Computed values

When Cu(dmap) adsorbed on Al/Cu-terminated θ-CuAl2(101) (dmap: 1-dimethylamino-2-propoxide) is calculated with rev-vdW-DF2, the Cu–N bond length in the adsorbate is 2.14 Å and the maximum C-N bond length within the adsorbate is 1.49 Å.